First-principles data

When monoclinic Nb2NiSe4S2 (space group C2/m) is calculated with r²SCAN+rVV10, the average Bader volume of Ni is 13.2 Å^3, the average Bader volume of Nb is 12.5 Å^3, the average Bader volume of Se is 25.6 Å^3 and the average Bader volume of S is 24.4 Å^3.
We ran r2SCAN meta-GGA on orthorhombic V6WMo2 (space group Fmmm) and found that its perceptual lightness L* is 80, its color coordinate a* is 0.00, its b* is 3 and its C* value in CIELAB color space is 3.
When monoclinic Ca2PdSb (space group P21/m) is calculated with r²SCAN+rVV10, the D(E_F) is 0.53 per eV per atom.
When rhombohedral ordered Sr0.25Ca0.75CO3 (space group R32) is calculated with GW (G0W0@r²SCAN), the theoretical E_g is 8.28 eV.